Computed values

PET-OMat-S (machine-learned potential) run on monoclinic Pb3SSe2 (space group C2/m) finished: volume = 29 Å3/atom
r²SCAN run on Li2Ba2ZrSeS4 (space group C2/m) finished: volume = 24 Å3/atom